## amorphous Na2Si2O5, one triplet O2 molecule
r2SCAN on r2SCAN+rVV10 geometries results
remark: not checked against measurements; a learned potential made the glass; the search can miss sites where the gas takes an electron or reacts
E_sol (most stable site, vs. free gas, < 0 if bound, median of 5 cells): 0.10 eV

## short-circuited Nb(110)/wurtzite GaN(0001)/Nb(110) capacitor, 8 cation planes thick, bcc Nb strained to fit the film, single domain
r2SCAN+rVV10 results
remark: not checked against measurements
average out-of-plane polar off-centering of cations relative to anions in the bulk: 0.64 Å

## the gas-phase dissociative ionization e⁻ + W(CO)5(NMe3) → W(CO)5 + NMe3⁺ + 2 e⁻
B2GP-PLYP-D3(BJ)//ωB97X-D3(BJ) results
remark: not checked against measurements
thermochemical onset at 0 K: 9.46 eV

## m-ZrO2, vacancy on the O sublattice, fourfold O site, charge +2, no free-carrier scattering, 1e20 defects/cm³, axes a < b < c
HSE06 (partly with r2SCAN force constants) + T-matrix and Boltzmann transport results
remark: the same calculation in r2SCAN missed its lab check on dopants that give free carriers; the defect's scattering is probably a little low; the host's anharmonic force constants fit less well than usual; a lower structure may have been missed; this charge state may not be the stable one
phonon thermal conductivity in the b direction at 300 K: 9.50 W m-1 K-1

## monoclinic ZnGaInO4 [No. 10], lithium substituting for zinc adjacent to nitrogen substituting for oxygen, with its cations ordered, on the O site with 2 Ga + 2 Zn neighbours at a mean 1.99 Å, net spin 1 μB at charge +3 and 2 μB at charge +2, in a metastable form at charge +2
hybrid DFT (HSE06) results
remark: one charge is never the lowest (negative U); such values missed their lab check
ΔE_rel at q = +3, initial geometry q = +2: 1.44 eV
HR factor, q = +3, starting at the q = +2 geometry: 51
ħω_eff, charge state q = +3, along the +3/+2 configuration coordinate: 25 meV
ħω_eff, charge state q = +2, along the +3/+2 configuration coordinate: 25 meV
luminescence band width at 0 K for capture of a hole by the defect with charge +2: 0.51 eV

## Ge(100)-(2×1), with one Cl on each dimer atom, one impact of a neutral 50 eV Ar atom, incident along the normal, aimed at a point 0.1 Å from the middle of the widest gap between the top atoms, on a line that passes 0.09 Å from Ge 2.6 Å below the top and 1.91 Å from Ge 4.0 Å below the top, slab at 0 K, depths below the host's highest atom, negative above it
r2SCAN molecular dynamics results
remark: one trajectory, not a mean
projectile nearest-neighbour distance after 26.1 fs: 2.78 Å
projectile nearest-neighbour distance after 30.3 fs: 2.40 Å
projectile nearest-neighbour distance after 41.2 fs: 1.34 Å
projectile nearest-neighbour distance after 88.9 fs: 3.18 Å
projectile nearest-neighbour distance after 131 fs: 2.93 Å
projectile nearest-neighbour distance after 174.7 fs: 3.89 Å

## hexagonal Si [No. 194], O substituting for Si at the I3-type (T2) stacking fault on the (0001) plane, charge 0
HSE06 on r2SCAN geometries (VASP) results
remark: not checked against measurements
segregation energy at the site closest to the fault plane (negative = bound): 0.020 eV
segregation energy at the lowest-energy site near the fault (negative = bound): 0.000 eV

## cyclo[C(CH2O)CHCHCHCH]* → cyclo[C(CHO)CHCHCHCH]* + H* on Rh(100)
optB88-vdW//rev-vdW-DF2 results
remark: not checked against measurements
reaction energy with each species adsorbed separately: -0.15 eV

## amorphous In-Zn oxide (In:Zn = 1:2), Zn atom (bonded to 4 O; 3.46 Å from the defect) at an O vacancy (charge +2; the missing O was bonded to 4 Zn; nearest metals Zn at 2.0 Å, Zn at 2.1 Å, Zn at 2.3 Å, Zn at 2.5 Å and Zn at 3.5 Å)
LAK on r2SCAN geometries results
remark: such values missed their lab check; a learned potential made the glass; includes a lasting rearrangement of the glass
electric quadrupole interaction constant C_Q(⁶⁷Zn): -23.4 MHz

## near-interface Si dangling bond with three N back-bonds at Si3N4 on both polar faces of Al0.25Ga0.75N, 1.0 Å into the amorphous Si3N4 from interface 2, the N face, (000-1), of Al0.25Ga0.75N against Si3N4, total charge 0, reaction: Si-H + HCl → Si-Cl + H2
r2SCAN+rVV10 results
remark: one path at one site in one model; not checked against measurements
forward activation energy: 0.62 eV
E_TS − E_FS: 0.69 eV
total-energy change from initial to final state: -0.07 eV

## C dangling bond back-bonded to three Si atoms near the SiO2/4H-SiC(1-100) interface, 1.2 Å into the 4H-SiC from interface 2, total charge 0, reaction: C• + H2 → C-H + H
HISS results
remark: one path at one site in one model; the same calculation in HSE06 missed its lab check
relative energy of the initial state (zero: separated neutral dangling bond and H2 gas molecule): -0.01 eV
apparent reaction barrier measured from the isolated neutral dangling bond and gaseous H2: 0.81 eV
final-state energy relative to the isolated neutral dangling bond and gas-phase H2: 0.08 eV
ΔE(∞), reactants and products each at infinite separation: 0.08 eV

## cubic Y2O3 [Ia-3], Al on Y's site next to Zr on Y's site, in its lowest form at each charge
DD-r2SCAN results
remark: the supercell may bias an open shell's anisotropy; not checked against measurements
lowest eigenvalue of the elastic dipole tensor in charge state +2, with the Fermi level at the VBM (positive for lattice expansion): -19.6 eV
elastic dipole tensor, middle principal component, q = +2, E_F at VBM, positive if the defect expands the lattice: -18.0 eV
maximum principal elastic dipole, charge +2, E_F − E_VBM = 0 (positive for expansion): -15.7 eV

## intermediate in the aqueous oxidation of the Si-Ge bond of SiH3-GeH3 (a cluster model of SiGe) by H2O2 with NH3, 3 further explicit waters, etchant at 1 mol/L, its parts already together, multistep oxidation; at this point: adduct
ωB97M-V/SMD//B3LYP-D4 results
Si–Ge(leaving group) Wiberg bond index: 0.91
IAO charge on the central Si atom: 0.57 e
partial charge on the leaving germanium from intrinsic atomic orbital analysis: 0.14 e
new-bond Si–O Wiberg index: 0.32

## a layer of atomic O on the Ru/Si-terminated CsCl-type RuSi(110) surface, 9.6 O atoms/nm²
rev-vdW-DF2 results
remark: this method missed its lab check on pure metals; the layer reconstructs the surface, and other reconstructions may be lower; metastable, as a structure with another adatom moved lies lower
average O adsorption energy referenced to gaseous H2O less H2, negative if exothermic: -0.29 eV

## cubic CoSi2 [No. 225], brittle cleavage parallel to the (211) crystallographic plane, fluorite-type structure, cut between atomic planes 1.08 Å apart, with Co and Si outermost on both sides
RPBE on rescaled r2SCAN geometries results
remark: not checked against measurements
relaxed W_sep (1×1 cell, total for the two surfaces): 3.27 J m-2
rigid decohesion energy (sum over both surfaces, no relaxation): 3.54 J m-2
σ_max of the rigid traction–separation curve (estimated at the r²SCAN peak position): 26.7 GPa

## Fe5 cluster adsorbed on clean RuAl(110), lowest form found, unreacted with the surface
r2SCAN+rVV10 results
remark: this method missed its lab check; the program warned about an electronic state; the slab's magnetism may be an artefact; its magnetic state differs between methods
binding energy per atom relative to isolated adatoms (positive = bound): 0.22 eV
energy required to detach a single atom from the cluster onto the bare surface as an isolated adatom: 0.50 eV
energy per atom relative to the bulk metal: 0.51 eV
E_b/n relative to isolated gas-phase atoms (positive = bound): 4.38 eV
fragmentation energy, N → 3 + 2 atoms, both fragments adsorbed: 0.66 eV

## a-In-Zn-O (cation ratio In:Zn = 1:3), Zn atom (bonded to 5 O; to 4 O without the defect; 3.35 Å from the defect) at interstitial H (charge -1; as H on metal; nearest metals Zn at 1.6 Å, Zn at 1.9 Å, In at 2.2 Å, Zn at 3.0 Å and Zn at 3.1 Å)
DFT (r2SCAN) results
remark: such values missed their lab check; a learned potential made the glass; usually not the lowest form at this charge; the sign means little, as η is near 1
electric quadrupole interaction constant C_Q(⁶⁷Zn): -10.4 MHz
asymmetry η_Q of the quadrupole coupling tensor: 0.91

## reaction Ni(CH2CHCH2)(Cp)* → Ni(Cp)* + CH2CHCH2* on Ni/Si-terminated NiSi(010) (axes b < a < c)
RPBE//rev-vdW-DF2 results
remark: this method puts whole depositions too far uphill
reaction energy with each species adsorbed separately: -1.71 eV

## 4H-SiC(0001), with one OH on each top Si atom, ordered monolayer of the silanetriol C2H8O3Si (O-H* + R-Si(OH)3 → O-Si(OH)2R* + H2O, R = ethyl), 4.07 molecules per nm², 1 per cell
BEEF-vdW on rev-vdW-DF2 geometries results
remark: not checked against measurements; on the hexagonally stacked one of this polytype's two terraces; the silanes aren't cross-linked
energy of reaction per attached molecule starting from the unfunctionalised substrate and the gas (negative if downhill): -0.06 eV

## a-In-Zn-O (cation ratio In:Zn = 2:1), O atom (bonded to 4 In; 3.49 Å from the defect) at an O vacancy (charge 0; the missing O was bonded to 3 In and 1 Zn; nearest metals In at 1.6 Å, Zn at 1.8 Å, In at 2.0 Å, In at 2.9 Å and In at 3.7 Å)
DFT (r2SCAN) results
remark: not checked against measurements; a learned potential made the glass; includes a lasting rearrangement of the glass; with the core hole its sign may differ
initial-state oxygen 1s core-electron binding energy minus its mean value in the film without defects: 0.33 eV
O 1s binding energy shift in the initial-state approximation, relative to the same atom without the defect: 0.03 eV

## wurtzite AlN, titanium substituting for aluminum, net spin 1 μB at charge 0 and 2 μB at charge -1
hybrid DFT (HSE06) results
transition level ε(0/-) measured from the VBM: 4.93 eV
transition level ε(0/-) measured down from the CBM: 0.66 eV

## gas-phase dissociative ionization e⁻ + GeCl2(OMe2) → GeCl(OMe2) + Cl⁺ + 2 e⁻
CCSD(T)//ωB97X-D3(BJ) results
remark: not checked against measurements
thermochemical onset at 0 K: 17.01 eV

## prereactive complex in the gas-phase abstraction reaction of ZrCl4 with GeH3 forming ZrCl3 and GeH3Cl, doublet
ωB97M-V//ωB97X-D3(BJ) results
remark: not checked against measurements
enthalpy at 298 K with respect to the infinitely separated reactants: -15.8 kJ/mol

## Al(CH3)2Cl* → Al(CH3)Cl* + CH3* over NiAl(110) terminated by Al and Ni, CH3 precoverage 7.5 nm⁻², 0.94 nm² cell
harmonic transition-state theory on rev-vdW-DF2 results
remark: this method missed its lab check on clean surfaces' barriers; an adsorbed state may be short-lived; the layer has a lower arrangement that the search missed; the barrier may be far too high, as the path may not begin at the reactant's lowest pose; the saddle has no imaginary mode on a rigid slab; the layer rearranges into a higher form than its reference, and a lower one may exist; may be too fast, as any rise to the separated fragments isn't counted
log10 k_f(200 °C) in s⁻¹: -1.8
log10 k_f(300 °C) in s⁻¹: 0.2
log10 k_f(400 °C) in s⁻¹: 1.6